Computed values

Q: What does harmonic transition-state theory on r2SCAN+rVV10//rev-vdW-DF2 give for the elementary step NH3* → NH2* + H* on the Ru(10-15) surface precovered by 2.4 Me-amd nm⁻² (1.69 nm² cell, Me-amd: N,N'-dimethylacetamidinate) (remark: the same calculation in rev-vdW-DF2 missed its lab check on clean surfaces' barriers; any barrier to entering the layer is left out)?
A: The log10 of the reactive sticking coefficient at 300 °C, neglecting site blocking by the layer is -2.8.